First-principles data

Sr3Ag8TiNb3O13 (C2) (wavelength: 633, thickness: 10) was studied in r2SCAN+rVV10, where its difference in %R between polarizations (λ = 633 nm) equals 9 points.
Within DFT (r2SCAN), SrLaC4 (Imma) is found to have a difference in %R between polarizations (λ = 633 nm) of 66 points, a mean imaginary relative permittivity ε″ due to interband transitions in the 800–2500 nm range of 4.8, an average C_abs/V of a small sphere in water (λ = 700–1350 nm) of 42.1 μm² per μm³ and an average C_abs/V of a small sphere in water (λ = 400–700 nm) of 11.5 μm² per μm³.
Ca2Sc4O7 (P-1) was studied in DFT (r2SCAN), where its difference in %R between polarizations (λ = 633 nm) equals 5 points, its mean imaginary relative permittivity ε″ due to interband transitions in the 800–2500 nm range equals 5.6, its average C_abs/V of a small sphere in water (λ = 700–1350 nm) equals 37.1 μm² per μm³ and its average C_abs/V of a small sphere in water (λ = 400–700 nm) equals 13.2 μm² per μm³.
K3BaSi8 (P6/mmm) was studied in DFT (r2SCAN), where its difference in %R between polarizations (λ = 633 nm) equals 15 points and its CIELAB a* − b* equals 35.
Li3CaY12O12N4 (Im-3m) was studied in DFT (r2SCAN), where its difference in %R between polarizations (λ = 633 nm) equals 0 points, its mean imaginary relative permittivity ε″ due to interband transitions in the 800–2500 nm range equals 1.7, its average C_abs/V of a small sphere in water (λ = 700–1350 nm) equals 23.6 μm² per μm³ and its average C_abs/V of a small sphere in water (λ = 400–700 nm) equals 36.5 μm² per μm³.
C14H3F4 (P-6) was studied in DFT (r2SCAN), where its difference in %R between polarizations (λ = 633 nm) equals 3 points, its mean imaginary relative permittivity ε″ due to interband transitions in the 800–2500 nm range equals 0.1, its average C_abs/V of a small sphere in water (λ = 700–1350 nm) equals 28.0 μm² per μm³ and its average C_abs/V of a small sphere in water (λ = 400–700 nm) equals 3.1 μm² per μm³.
Within r2SCAN+rVV10, In3GeO6 (Ia-3) is found to have a difference in %R between polarizations (λ = 633 nm) of 0 points, a mean imaginary relative permittivity ε″ due to interband transitions in the 800–2500 nm range of 1.0, an average C_abs/V of a small sphere in water (λ = 700–1350 nm) of 38.4 μm² per μm³ and an average C_abs/V of a small sphere in water (λ = 400–700 nm) of 3.7 μm² per μm³.
Ca11Bi2O11 (Pmna) was studied in DFT (r2SCAN), where its difference in %R between polarizations (λ = 633 nm) equals 31 points.
Within DFT (r2SCAN), HfAl3C3 (P6_3/mmc) is found to have a difference in %R between polarizations (λ = 633 nm) of 31 points, a mean imaginary relative permittivity ε″ due to interband transitions in the 800–2500 nm range of 0.1, an average C_abs/V of a small sphere in water (λ = 700–1350 nm) of 20.3 μm² per μm³ and an average C_abs/V of a small sphere in water (λ = 400–700 nm) of 7.1 μm² per μm³.
Within r2SCAN+rVV10, BaLaSn2O6 (R32) is found to have a difference in %R between polarizations (λ = 633 nm) of 1 points, a mean imaginary relative permittivity ε″ due to interband transitions in the 800–2500 nm range of 1.2, an average C_abs/V of a small sphere in water (λ = 700–1350 nm) of 33.1 μm² per μm³ and an average C_abs/V of a small sphere in water (λ = 400–700 nm) of 3.2 μm² per μm³.
Y2MnTe7 (Cmcm) (wavelength: 633, thickness: 10) was studied in r2SCAN+rVV10, where its difference in %R between polarizations (λ = 633 nm) equals 45 points.
Within r2SCAN+rVV10, LiBaTe2 (P4/nmm) is found to have a difference in %R between polarizations (λ = 633 nm) of 25 points and a CIELAB a* − b* of 29.
Ga11SiO18 (Cm) was studied in DFT (r2SCAN), where its difference in %R between polarizations (λ = 633 nm) equals 0 points, its mean imaginary relative permittivity ε″ due to interband transitions in the 800–2500 nm range equals 0.1, its average C_abs/V of a small sphere in water (λ = 700–1350 nm) equals 22.4 μm² per μm³ and its average C_abs/V of a small sphere in water (λ = 400–700 nm) equals 1.0 μm² per μm³.
Within r2SCAN+rVV10, Li7MgCu4Ge4 (P-43m) is found to have a difference in %R between polarizations (λ = 633 nm) of 0 points and a CIELAB a* − b* of 75.
Within DFT (r2SCAN), Ca2InTeO6 (P2_1/c) is found to have a difference in %R between polarizations (λ = 633 nm) of 10 points, a mean imaginary relative permittivity ε″ due to interband transitions in the 800–2500 nm range of 0.0, an average C_abs/V of a small sphere in water (λ = 700–1350 nm) of 7.1 μm² per μm³ and an average C_abs/V of a small sphere in water (λ = 400–700 nm) of 6.8 μm² per μm³.
K2TaWO6 (Fm-3m) was studied in DFT (r2SCAN), where its difference in %R between polarizations (λ = 633 nm) equals 0 points, its mean imaginary relative permittivity ε″ due to interband transitions in the 800–2500 nm range equals 0.2, its average C_abs/V of a small sphere in water (λ = 700–1350 nm) equals 45.5 μm² per μm³ and its average C_abs/V of a small sphere in water (λ = 400–700 nm) equals 1.7 μm² per μm³.
SrTa3O8 (Amm2) was studied in DFT (r2SCAN), where its difference in %R between polarizations (λ = 633 nm) equals 36 points, its mean imaginary relative permittivity ε″ due to interband transitions in the 800–2500 nm range equals 0.8, its average C_abs/V of a small sphere in water (λ = 700–1350 nm) equals 16.2 μm² per μm³ and its average C_abs/V of a small sphere in water (λ = 400–700 nm) equals 6.5 μm² per μm³.
Within DFT (r2SCAN), PdAlO2 (R-3m) is found to have a difference in %R between polarizations (λ = 633 nm) of 18 points, a mean imaginary relative permittivity ε″ due to interband transitions in the 800–2500 nm range of 3.9, an average C_abs/V of a small sphere in water (λ = 700–1350 nm) of 11.9 μm² per μm³ and an average C_abs/V of a small sphere in water (λ = 400–700 nm) of 30.8 μm² per μm³.
ScTiN2 (R-3m) was studied in DFT (r2SCAN), where its difference in %R between polarizations (λ = 633 nm) equals 7 points, its mean imaginary relative permittivity ε″ due to interband transitions in the 800–2500 nm range equals 4.5, its average C_abs/V of a small sphere in water (λ = 700–1350 nm) equals 17.7 μm² per μm³ and its average C_abs/V of a small sphere in water (λ = 400–700 nm) equals 22.6 μm² per μm³.
Sr3LaGe4O12 (Im-3m) was studied in r2SCAN+rVV10, where its difference in %R between polarizations (λ = 633 nm) equals 0 points, its mean imaginary relative permittivity ε″ due to interband transitions in the 800–2500 nm range equals 0.0, its average C_abs/V of a small sphere in water (λ = 700–1350 nm) equals 36.3 μm² per μm³ and its average C_abs/V of a small sphere in water (λ = 400–700 nm) equals 1.3 μm² per μm³.
Within DFT (r2SCAN), KSnS2 (P6_3/mmc) (wavelength: 633, thickness: 10) is found to have a difference in %R between polarizations (λ = 633 nm) of 5 points.
Sr2IrO4 (I4_1/acd) was studied in DFT (r2SCAN), where its difference in %R between polarizations (λ = 633 nm) equals 1 points, its mean imaginary relative permittivity ε″ due to interband transitions in the 800–2500 nm range equals 0.4, its average C_abs/V of a small sphere in water (λ = 700–1350 nm) equals 10.5 μm² per μm³ and its average C_abs/V of a small sphere in water (λ = 400–700 nm) equals 11.5 μm² per μm³.